Simulation summary

[ωB97M-V/SMD//B3LYP-D4] aqueous reaction in which the HO2⁻ anion oxidizes the germanium–tin bond of the GeSn model cluster GeF3-SnH3, 3 additional explicit water molecules, 1 M etchant, stepwise oxidation (remark: this method missed its lab check; probably too high, as this functional overestimates saddles with a long O-O bond): Gibbs energy of the fifth transition state relative to the separated reactants (Ge-O forms, O-O breaks and H transfer, 25 °C) = 31.6 kJ/mol